Calculations on gaseous MoH(NH2NH)(EtCp)2 with ωB97X-D3(BJ) yield a total dipole moment of 2.59 D.
With ωB97M-V/C-PCM//B3LYP-D4, we obtain for the aqueous cleavage of the Si-N bond of SiF3-NHSi(OH)3 (a cluster model of silicon nitride) by acid hydrolysis with H3O⁺ (3 further explicit waters, etchant at 1 mol/L, associative path) (remark: this method missed its lab check) a relative Gibbs energy of the pre-reactive complex (25 °C, separated reactants as zero) of 35.2 kJ/mol, a Gibbs energy of activation Δ‡G for TS1 measured from the isolated reactants (formation of the Si-O bond, 25 °C) of 67.3 kJ/mol, a relative Gibbs energy of intermediate 1 (adduct, 25 °C, separated reactants = 0) of 53.0 kJ/mol, a G<sub>rel</sub> of the 2nd TS (H transfer, 25 °C, reference: reactants at infinite separation) of 75.1 kJ/mol, a Gibbs free energy change from the separated reactants to the second intermediate, an adduct, at 25 °C of 73.9 kJ/mol and a ΔG(separated reactants → H-transfer TS3) at 25 °C of 74.0 kJ/mol.
Calculations on a C atom (bonded to H and 2 C, and to 2 W of the surface) of intact adsorbed RuCp2 on uncovered (110) face of tungsten (0.88 nm⁻² coverage) with r2SCAN+rVV10 (remark: partly dissociated, with a bond stretched by over 18%) yield a d(C–H) of 1.09 angstrom, a lower end of the C–C bond-length range of 1.48 angstrom, a longest C-C bond distance of 1.57 angstrom, a shortest C(adsorbate)–W(surface) bond length of 2.29 angstrom, a length of the longest bond from carbon to surface tungsten of 2.38 angstrom and a vertical offset Δz from the highest non-H atom of the pre-adsorption surface of 1.9 angstrom.
Calculations on a top Cu atom (originally bonded to 3 Br) carrying 1 acac (the surface has 1 Br fewer) on CuBr(110) (1.78 nm² cell) with r2SCAN+rVV10 (remark: the whole slab distorted, so it may not be the real surface) yield a Bader charge q of the copper atom of 0.67 e, a total ligand charge from Bader analysis of -0.76 e, an outward displacement of the Cu atom of 0.19 angstrom, a shortest copper–surface bond length of 2.36 angstrom and a number of bonds still linking the Cu atom to the surface of 2.
Calculations on a Ta–H defect pair (Ta<sub>Hf</sub>–H<sub>i</sub>) in o-HfO<sub>2</sub> (space group Pca2<sub>1</sub>) (minimum-energy configuration at every charge state) with hybrid DFT (HSE06) (remark: the pair may not be bound; not checked against measurements) yield a minimum principal component of the elastic dipole tensor, charge state +2, Fermi level at the valence band maximum (positive for expansion) of -8.4 eV, an elastic dipole P<sub>mid</sub> (intermediate eigenvalue, positive for outward expansion of the crystal), charge +2, E<sub>F</sub> = VBM of -1.3 eV and a maximum principal elastic dipole, charge +2, E<sub>F</sub> − E<sub>VBM</sub> = 0 (positive for expansion) of 3.8 eV.
Calculations on polar orthorhombic (Pca21) ZrO2 with Ca on 6.25% of the cation sites and Ta on 12.5% of the cation sites (stress-free, one quasi-random Zr26Ta4Ca2O64 cell, uniform polarization reversal through the tetragonal structure) with r2SCAN+rVV10 yield a V‡ per cation site of 34.09 Å3 and a calculated bandgap (at the transition state) of 4.25 eV.
With RPBE, we obtain for nitrogen volume diffusion in crystalline fcc copper (remark: the same calculation in r2SCAN missed its lab check) an E<sub>a</sub> (diffusion, incl. any defect formation) of 0.86 eV.
Calculations on an O vacancy near the Si(110)/nitrided SiO<sub>2</sub> interface (layer: amorphous SiO<sub>2</sub>, distance from interface 1: 3.4 Å, bonded atoms: 2 Si) with HISS (remark: one site in one model; the same calculation in HSE06 missed its lab check) yield a spacing of the (q/q−1) and (q+1/q) charge transition levels, U_eff = ε(q/q−1) − ε(q+1/q), at q = +1 of -1.48 eV.
With ωB97M-V//ωB97X-D3(BJ), we obtain for the gas-phase dissociation YCl3(PMe3)⁺ → YCl2(PMe3)⁺ + Cl (remark: not checked against measurements) a ΔE<sub>diss</sub>(0 K) of 2.34 eV.
With PBEsol at r2SCAN's lattice, we obtain for an O–O defect pair (O<sub>i</sub>–O<sub>i</sub>) in ordered Hf<sub>0.5</sub>Zr<sub>0.5</sub>O<sub>2</sub> (space group Pc) (C1-symmetry defect of charge +2 at a 3-fold coordinated oxygen site, polar orthorhombic structure with alternating (001) layers of hafnium and zirconium) (remark: the structure may be metastable in r2SCAN) a bond length O-O (the 3rd shortest at the defect, 96-site cell, one k-point) of 1.474 Å, an O-O bond length at the defect, 2nd shortest, in a 96-site cell sampled at a single k-point of 1.458 angstrom and a shortest O–O bond length at the defect (96-site supercell, single k-point) of 1.453 angstrom.
With hybrid DFT (HSE06), we obtain for an Ag-on-Si substitution (AgSi) in beta-SiC (3C structure, net charge +1, electron spin 1, approximate point group C3v) an integrated spin density summed over all Ag sites of 0.28 electrons, an integrated spin density summed over all C sites of 1.61 electrons and an integrated spin density summed over all Si sites of 0.11 electrons.
With RPBE on rescaled r2SCAN geometries, we obtain for a freestanding [110]-oriented nanowire, 0.56 nm in diameter, of HfAl<sub>3</sub> (space group I4/mmm) (tI8 D0₂₂ lattice, 8 atoms per period along the axis, as Al<sub>6</sub>Hf<sub>2</sub>) (remark: this method missed its lab check on elements' work functions; partly reconstructed from the ideal cut) a WF of 3.64 eV.
With r2SCAN on r2SCAN+rVV10 geometries, we obtain for the reaction Si-CH3 + CH3OH → Si-OCH3 + CH4 of one molecule with one Si-CH3 bond in porous organosilicate glass (SiCOH) with a CH3:Si ratio of 2:3 (Si<sub>27</sub>C<sub>18</sub>O<sub>45</sub>H<sub>54</sub> model) (single typical site: bond length 1.84 Å, Si under attack with 3 O and 1 C neighbors, departing C with 3 H and 1 Si neighbors and angles to the bond of 111°, 111° and 111°) (remark: barely checked against measurements; the glass is a bond-switching model; probably about 0.2 eV too low, to judge by coupled cluster on molecules) a ΔE‡ (relative to the separated gas molecule and glass) of 1.88 eV and an energy barrier relative to the most stable pre-reaction complex at the bond of 2.12 eV.
With DFT-LDA, we obtain for an anatase-type TiO<sub>2</sub>–SnO<sub>2</sub> superlattice with (100) stacking (2 and 2 cation planes in turn, stress-free, space group Pmna, the ideal anatase cell's axes, single domain at 0 K and fixed strain) (remark: the same calculation in r2SCAN+rVV10 missed its lab check) an average static dielectric constant of 27.1, a static dielectric constant perpendicular to the layers of 17.6, an a-axis static dielectric constant of 17.6, a static permittivity ε<sub>b</sub> of 47.2 and a static permittivity ε<sub>c</sub> of 16.6.
Calculations on an F atom (bonded to C, and to Zr of the surface; F-C 1.49 Å, F-surface Zr 2.51 Å) of intact adsorbed hexafluorobutadiene on pristine monoclinic ZrO<sub>2</sub>(-111) (0.75 nm⁻² coverage) with PBEsol ΔSCF on r2SCAN+rVV10 geometries (remark: not checked against measurements; at best metastable, as a reacted form is lower) yield a shift in fluorine 1s binding energy from that of fluorine bonded to carbon at a distance of 1.35 Å in C<sub>4</sub>F<sub>6</sub> vapour of -3.01 eV.
Calculations on Ge(GeH<sub>3</sub>)<sub>2</sub>(OH)-GeH<sub>3</sub> as a germanium cluster model, Ge-Ge bond oxidized by H<sub>2</sub>O<sub>2</sub>(aq) with NH<sub>3</sub>(aq) (nonconcerted oxidation, 3 additional explicit H₂O, 1 M preformed etchant complex) with ωB97M-V/C-PCM//B3LYP-D4 (remark: this method missed its lab check) yield a relative Gibbs energy of the pre-reactive complex (25 °C, separated reactants as zero) of 31.6 kJ/mol, a ΔG<sub>IM</sub> relative to the sum of the isolated reactants (adduct intermediate, T = 25 °C) of 45.3 kJ/mol, a ΔG(TS2) vs. separated reactants (Ge–O formation, Ge–Ge and O–O scission, H transfer, 25 °C) of 110.6 kJ/mol and a Gibbs free energy of the product complex relative to the separated reactants at 25 °C of -331.0 kJ/mol.
Calculations on one NH3 molecule in GeS<sub>2</sub> with an amorphous structure (one amorphous cell, at the diffusion path's bottleneck, nearest atom 2.23 Å from its center in the gas-free matrix, minimum penetrant–matrix distance N–Ge 2.23 Å) with rev-vdW-DF2 on r2SCAN+rVV10 geometries (remark: not checked against measurements; a learned potential made the glass; a lower path may be missing) yield a permeation barrier (highest point on the lowest-barrier path through the glass, relative to the free gas) of -0.13 eV and a percolation barrier for diffusion through the glass, measured from the deepest site of 0.85 eV.
Calculations on the reaction SiCl4(g) → SiCl3* + Cl* (dissociative adsorption; the two halves go to neighbouring atoms of two dimers in one row) at whichever two nearby dimer atoms give the lowest path (bare Ge and bare Ge) on clean Ge(001)-(2×1) surface (2.56 nm² surface cell) with transition-state theory on r2SCAN+rVV10 (remark: this method missed its lab check on barriers; a lower path may exist) yield a log10 of the reaction rate per free site in s⁻¹ from the gas at 1 Torr and 300 °C of 1.1, a log10 of the reaction rate per free site in s⁻¹ from the gas at 1 Torr and 400 °C of 1.2, a log10 of the reaction rate per free site in s⁻¹ from the gas at 1 Torr and 500 °C of 1.3, a log10(k/s⁻¹) from the adsorbed state at 300 °C of 8.5, a log10(k/s⁻¹) from the adsorbed state at 400 °C of 9.0 and a log10(k/s⁻¹) from the adsorbed state at 500 °C of 9.4.
Calculations on one bromine atom introduced into the amorphous TiSi structure (in one cell, at the highest saddle of the easiest endless path, with nearby atoms Ti 2.43, Si 2.53, Ti 2.64, Si 2.68, Ti 2.79, Ti 2.80, Ti 2.82 Å away) with DFT (r2SCAN) (remark: a learned potential made the glass) yield a Bader charge on Br of -0.82 e, an estimated bromine partial volume v_Br of 29.7 Å3 and a displacement of the most displaced host atom (Si) of 2.00 angstrom.
With r2SCAN+rVV10//rev-vdW-DF2, we obtain for cyclo-CH<sub>2</sub>CH<sub>2</sub>CHCHCH adsorbed on Rh(100) (remark: the same calculation in rev-vdW-DF2 missed its lab check) an E<sub>form</sub> using CH<sub>4</sub> gas and H<sub>2</sub> gas as references of 3.69 eV.
With LAK on r2SCAN geometries, we obtain for an O atom (bonded to 1 In and 3 Zn; 2.85 Å from the defect) at an O vacancy (charge 0; the missing O was bonded to 1 In, 1 Ga and 2 Zn; nearest metals Zn at 1.6 Å, Zn at 1.6 Å, In at 2.0 Å, Ga at 2.3 Å and Zn at 3.3 Å) in amorphous multicomponent oxide with In, Ga and Zn cations in a mole ratio of 2:1:3 (remark: such values missed their lab check; a learned potential made the glass) a ¹⁷O quadrupolar coupling constant C_Q of 1.60 MHz.
With r2SCAN+rVV10, we obtain for polar orthorhombic (Pca21) HfO2 with Gd on 6.25% of the cation sites and compensating vacancies on 1.56% of the O sites ((001) film at -3% biaxial strain, one quasi-random Hf30Gd2O63 cell, uniform polarization reversal through the tetragonal structure) a mean anion shift relative to the cation sublattice of 0.570 angstrom and an effective anion charge averaged over the switching path of -2.05 e.
With r2SCAN+rVV10//rev-vdW-DF2, we obtain for the reaction CoO(EtCp)* → CoO* + (EtCp)* on Co(0001) (remark: this method puts whole depositions too far uphill) a reaction energy with each species adsorbed separately of 0.33 eV.
Calculations on the band of the Mo-F stretch of F bonded to Mo and W (mixed with the W-F stretch of F bonded to Mo and W; 2 modes per cell) at the reacting site after the step WF4* → WF3* + F* (earlier: WF6 dissociates at its bond to F, then the fragment gives F to the face) on uncovered (110) face of molybdenum (cell area 1.1 nm²) with r2SCAN+rVV10 (remark: the product may have lower forms) yield a mean bond length ⟨r⟩ of the stretching bonds of 2.167 angstrom, an interatomic force constant along the bond axis, from the Cartesian Hessian of 4.9 eV/Å² and a contribution of the assigned motion to the band of 73 %.